First-principles data

## MoSi2-type Al2Os
an independent-particle absorption spectrum (r²SCAN, shifted to HSE06's gap) results
computed height of the onset of absorption above the band gap: 1.20 eV
birefringence at 589 nm: 0.162
refractive index at 589 nm: 4.10

## tetragonal titanium tin oxide (TiSn2O4) (space group P4_2/mbc, no. 135), gap: HSE06, wavelength: 589, thickness: 500
an independent-particle absorption spectrum (r²SCAN, shifted to HSE06's gap) results
computed height of the onset of absorption above the band gap: 0.05 eV
refractive index at 589 nm: 2.69
birefringence at 589 nm: 0.027

## tetragonal CdCu2SiTe4 (space group I-42m, no. 121), gap: HSE06, wavelength: 589, thickness: 500
an independent-particle absorption spectrum (r²SCAN, shifted to HSE06's gap) results
computed height of the onset of absorption above the band gap: 0.04 eV
refractive index at 589 nm: 3.78
birefringence at 589 nm: 0.274

## pyrophanite (MnTiO3) (space group R-3), gap: HSE06, wavelength: 589, thickness: 500
an independent-particle absorption spectrum (r²SCAN+U, shifted to HSE06's gap) results
computed height of the onset of absorption above the band gap: 0.06 eV
refractive index at 589 nm: 2.35
birefringence at 589 nm: 0.125
observed: refractive index = 2.481 (pyrophanite, at 589 nm, in the basal plane), size of the birefringence = 0.27 (pyrophanite, at 589 nm)

## rhombohedral lanthanum titanium oxide (La4Ti3O12) (space group R-3, no. 148)
an independent-particle absorption spectrum (r²SCAN, shifted to HSE06's gap) results
computed height of the onset of absorption above the band gap: 0.06 eV
birefringence at 589 nm: 0.129
refractive index at 589 nm: 2.30

## monoclinic MgCu2SiSeS3 (space group Cm, no. 8)
an independent-particle absorption spectrum (r²SCAN+rVV10, shifted to HSE06's gap) results
computed height of the onset of absorption above the band gap: 0.12 eV
birefringence at 589 nm: 0.101
refractive index at 589 nm: 2.59

## tetragonal lithium magnesium silicide (Li2Mg3Si2) (space group P4_2mc, no. 105), gap: own, wavelength: 589, thickness: 500
r2SCAN meta-GGA results
computed height of the onset of absorption above the band gap: 0.85 eV
computed Kane energy of the transition across the least direct gap: 0.00 eV
refractive index at 589 nm: 4.80
birefringence at 589 nm: 0.027

## Zn2SeS (space group P-4m2)
an independent-particle absorption spectrum (r²SCAN, shifted to HSE06's gap) results
computed height of the onset of absorption above the band gap: 0.04 eV

## kesterite-type ZnAg2GeS4
an independent-particle absorption spectrum (r²SCAN, shifted to HSE06's gap) results
computed height of the onset of absorption above the band gap: 0.12 eV
birefringence at 589 nm: 0.000
refractive index at 589 nm: 2.67

## ilmenite-type TiZnO3, gap: HSE06, wavelength: 589, thickness: 500
an independent-particle absorption spectrum (r²SCAN, shifted to HSE06's gap) results
computed height of the onset of absorption above the band gap: 0.12 eV
refractive index at 589 nm: 2.25
birefringence at 589 nm: 0.155

## chalcopyrite GaCuTe2 (space group I-42d, no. 122)
an independent-particle absorption spectrum (r²SCAN+rVV10, shifted to HSE06's gap) results
computed height of the onset of absorption above the band gap: 0.06 eV
birefringence at 589 nm: 0.023
refractive index at 589 nm: 4.07
observed: refractive index = 3.3 (chalcopyrite)

## rhombohedral ordered MgTe0.5Se0.5 (space group R3m, no. 160)
an independent-particle absorption spectrum (r²SCAN+rVV10, shifted to HSE06's gap) results
computed height of the onset of absorption above the band gap: 0.53 eV
birefringence at 589 nm: 0.010
refractive index at 589 nm: 2.31

## triclinic CsAs2Te4 (space group P-1, no. 2)
an independent-particle absorption spectrum (r²SCAN+rVV10, shifted to HSE06's gap) results
computed height of the onset of absorption above the band gap: 0.09 eV
birefringence at 589 nm: 0.892
refractive index at 589 nm: 4.01

## orthorhombic Ga8GeO14 (space group Pmc2_1, no. 26)
an independent-particle absorption spectrum (r²SCAN, shifted to HSE06's gap) results
computed height of the onset of absorption above the band gap: 0.49 eV
birefringence at 589 nm: 0.022
refractive index at 589 nm: 1.78

## cubic ordered In0.75Al1.25O3 (space group Ia-3d, no. 230)
an independent-particle absorption spectrum (r²SCAN, shifted to HSE06's gap) results
computed height of the onset of absorption above the band gap: 0.61 eV
birefringence at 589 nm: 0.000
refractive index at 589 nm: 1.87

## beta-NaFeO2-type MgSiN2
an independent-particle absorption spectrum (r²SCAN, shifted to HSE06's gap) results
computed height of the onset of absorption above the band gap: 0.61 eV
birefringence at 589 nm: 0.021
refractive index at 589 nm: 2.00

## rhombohedral magnesium nickel oxide (MgNi4O8) (space group R-3m, no. 166), gap: HSE06, wavelength: 496, thickness: 200
an independent-particle absorption spectrum (r²SCAN+U, shifted to HSE06's gap) results
computed height of the onset of absorption above the band gap: 0.57 eV
refractive index at 496 nm: 3.07
birefringence at 496 nm: 0.635

## monoclinic GeTe3 (space group P2_1/c, no. 14), gap: own, wavelength: 589, thickness: 500
r2SCAN meta-GGA results
computed height of the onset of absorption above the band gap: 0.21 eV
computed Kane energy of the transition across the least direct gap: 0.15 eV
refractive index at 589 nm: 3.57
birefringence at 589 nm: 0.601

## rhombohedral MgSnB2O6 (space group R-3, no. 148)
an independent-particle absorption spectrum (r²SCAN, shifted to HSE06's gap) results
computed height of the onset of absorption above the band gap: 0.12 eV
birefringence at 589 nm: 0.083
refractive index at 589 nm: 1.76

## triclinic lithium yttrium molybdenum oxide (LiYMo2O8) (space group P-1, no. 2)
an independent-particle absorption spectrum (r²SCAN, shifted to HSE06's gap) results
computed height of the onset of absorption above the band gap: 0.06 eV
birefringence at 589 nm: 0.023
refractive index at 589 nm: 2.07

## orthorhombic zinc titanium nitride (ZnTiN2) (space group Pna2_1, no. 33)
an independent-particle absorption spectrum (r²SCAN, shifted to HSE06's gap) results
computed height of the onset of absorption above the band gap: 0.45 eV
birefringence at 589 nm: 0.071
refractive index at 589 nm: 2.69

## rhombohedral barium tantalum vanadium oxide (BaTa2V2O11) (space group R-3m, no. 166)
an independent-particle absorption spectrum (r²SCAN, shifted to HSE06's gap) results
computed height of the onset of absorption above the band gap: 0.40 eV
birefringence at 589 nm: 0.011
refractive index at 589 nm: 2.06

## monoclinic SiPN3 (space group P2_1, no. 4)
an independent-particle absorption spectrum (r²SCAN, shifted to HSE06's gap) results
computed height of the onset of absorption above the band gap: 0.12 eV
birefringence at 589 nm: 0.108
refractive index at 589 nm: 1.97

## Sr2SbCl (space group I41/amd)
an independent-particle absorption spectrum (r²SCAN, shifted to G0W0's gap) results
computed height of the onset of absorption above the band gap: 0.02 eV
birefringence at 589 nm: 0.403
refractive index at 589 nm: 2.69